DFT results

With r2SCAN+rVV10, we obtain for monoclinic P21/c Hf0.5Zr0.5O2 with 3.12% Sr substitution on the cation sublattice and, on the O sublattice, 1.56% charge-compensating plus 1.56% uncompensated vacancies (0 GPa, Zr16Hf15SrO62 quasirandom supercell, single configuration) an ECN(O) of 3.4 and a mean O bond length of 2.133 Å. With r2SCAN+rVV10, we obtain for antipolar orthorhombic (Pbca) HfO2 with La on 6.25% of the cation sites and P on 6.25% of the cation sites (stress-free, one quasi-random Hf28La2P2O64 cell) an ECN(O) of 3.0 and a mean O bond length of 2.057 Å. Calculations on monoclinic P21/c ZrO2 co-doped with Zn (6.25%) and Mo (6.25%) on the cation sublattice (0 GPa, Zr28Zn2Mo2O64 quasirandom supercell, single configuration) with r2SCAN+rVV10 yield an ECN(O) of 3.3 and a mean O bond length of 2.116 Å. With r2SCAN+rVV10, we obtain for polar o-HfO2 co-doped on the cation sublattice with La (3.12%) and P (3.12%) (0 GPa, Hf30LaPO64 quasirandom supercell, single configuration) an ECN(O) of 3.2 and a mean O bond length of 2.091 Å. With r2SCAN+rVV10, we obtain for La+V co-substituted ZrO2 with the tetragonal P42/nmc structure (cation-site fractions: 9.38% La, 9.38% V) (0 GPa, Zr26La3V3O64 quasirandom supercell, single configuration) (remark: the tetragonal cell is distorted, and is tetragonal only on average) an ECN(O) of 2.8 and a mean O bond length of 2.077 Å. With r2SCAN+rVV10, we obtain for orthorhombic antipolar Hf0.5Zr0.5O2 (space group No. 61, Pbca) containing magnesium on 6.25% of its cation sites and charge-balancing oxygen vacancies on 3.12% of its O sites (in-plane lattice fixed to the polar phase's (001) plane at +2% biaxial strain, most stable orientation of this phase, one Hf15Zr15Mg2O62 special quasirandom structure) an ECN(O) of 3.4 and a mean O bond length of 2.143 Å. Calculations on orthorhombic antipolar Hf0.75Zr0.25O2 (space group No. 61, Pbca) containing scandium on 12.5% of its cation sites and charge-balancing oxygen vacancies on 3.12% of its O sites (0 GPa, Hf21Zr7Sc4O62 quasirandom supercell, single configuration) with r2SCAN+rVV10 yield an ECN(O) of 3.4 and a mean O bond length of 2.130 Å. Calculations on monoclinic P21/c ZrO2 co-doped with Ca (3.12%) and W (3.12%) on the cation sublattice (0 GPa, Zr30CaWO64 quasirandom supercell, single configuration) with r2SCAN+rVV10 yield an ECN(O) of 3.4 and a mean O bond length of 2.135 Å. Calculations on tetragonal (P42/nmc) Hf0.5Zr0.5O2 with Sc on 3.12% of the cation sites and F on 1.56% of the anion sites (stress-free, one quasi-random Zr16Hf15ScO63F cell) with r2SCAN+rVV10 yield an ECN(O) of 3.3, a mean O bond length of 2.146 Å, an ECN(F) of 2.9 and a mean F bond length of 2.217 Å. Calculations on polar orthorhombic (Pca21) HfO2 with Y on 6.25% of the cation sites and Nb on 6.25% of the cation sites (clamped to the polar phase's (001) plane at 0% biaxial strain, in its own lowest orientation, one quasi-random Hf28Y2Nb2O64 cell) with r2SCAN+rVV10 yield an ECN(O) of 3.4 and a mean O bond length of 2.128 Å. Calculations on m-phase Hf0.5Zr0.5O2 (P21/c) with a titanium content of 12.5% of all cations (in-plane lattice fixed to the polar phase's (001) plane at -2% biaxial strain, most stable orientation of this phase, one Hf14Zr14Ti4O64 special quasirandom structure) with r2SCAN+rVV10 yield an ECN(O) of 3.4 and a mean O bond length of 2.097 Å. With r2SCAN+rVV10, we obtain for rock salt AlN with C on 2.08% of the anion sites and O on 2.08% of the anion sites (stress-free, Al48CN46O cell) an ECN(O) of 5.9 and a mean O bond length of 2.078 Å.